Computed values

Crystal	Symmetry	System	Method	Result	experiment
SrAl4	#139	+3% strain along [001], no Poisson relaxation	PET-MAD-S 1.6 (machine-learned potential)	lowest optical phonon frequency at Γ (imaginary shown as negative) 97.52 cm⁻¹	-
ThO2	Fm-3m	+2% biaxial strain in the (001) plane	r2SCAN+D3(BJ)-ATM	lowest optical phonon frequency at Γ (imaginary shown as negative) 248.3 cm⁻¹; ⟨ε_∞⟩ 4.504; n_∞ (orientational average) 2.122; birefringence (n_e − n_o) -0.033	unstrained ThO2 (Fm-3m): electronic permittivity 4.3 (square of refractive index above lattice frequencies), refractive index 2.07 (single crystal, at 589.3 nm)